Simulation summary

| crystal | space group | theory | result | measured |
|---|---|---|---|---|
| GdHAt2 | P63/mmc | r2SCAN+rVV10 | largest sphere-integrated spin magnetic moment 6.91 μB | - |
| t-lithium iron dioxide | Pna2$_{1}$ | r2SCAN+U shifted to the HSE06 gap | static refractive index n(0) 1.92; clamped-ion dielectric permittivity ε(∞) 3.69; n(589 nm) 1.98; birefringence in the long-wavelength limit 0.056; double refraction for 589 nm light 0.065; V$_{d}$ 22 | LiFeO2 (phase not stated): refractive index = 2.14 (at 589 nm) |
| HgCd2Se3 | Cc | r2SCAN+rVV10 shifted to the HSE06 gap | static refractive index n(0) 2.74; clamped-ion dielectric permittivity ε(∞) 7.52; n(589 nm) 2.82; birefringence in the long-wavelength limit 0.011; double refraction for 589 nm light 0.020; energy at which direct absorption first reaches 1 per micrometre 0.96 eV | - |
| Y$_{2}$CuAl$_{7}$ | P4mm | r2SCAN meta-GGA | zz component of the Cu electric-field-gradient tensor in its principal axis system 0.51 ×10²¹ V/m²; copper electric field gradient (EFG) asymmetry parameter 0.00; magnitude of e²qQ/h at the Cu site 2.71 MHz; highest Cu NQR frequency 1.36 MHz | - |